Calculated properties

MoZrSe5 in I4mm, tetragonal
functional: PET-MAD-S 1.6 (machine-learned potential)
lowest optical phonon at the zone centre (negative if imaginary): -44.33 cm⁻¹